Computed values

Q: What does r²SCAN give for Zr2Au (space group No. 139)?
A: The density ρ is 9.93 g/cm3, the formation energy with respect to competing phases is -2 meV per atom, the atomization energy per atom is 5.39 eV per atom and the DOS at the Fermi level is 0.42 per eV per atom.

Task: estimate the r²SCAN result for a (001)-oriented surface of scheelite-type LaAsO4.
Answer: Ead of H2O on a metal(loid) cation -1.01 eV, Ead of NH3 on a metal(loid) cation -0.91 eV and cation-site adsorption energy of H2O relative to that of NH3 -0.10 eV

Task: estimate the derived from a search for surface states (r²SCAN+rVV10) result for NaCl-type BaPo.
Answer: surface band gap as a percentage of the bulk gap at the semi-local level 98 %

Q: What does r²SCAN give for Sc3Rh4Cu (space group No. 166)?
A: The density ρ is 8.21 g/cm3, the formation energy with respect to competing phases is -3 meV per atom, the atomization energy per atom is 5.56 eV per atom and the DOS at the Fermi level is 0.39 per eV per atom.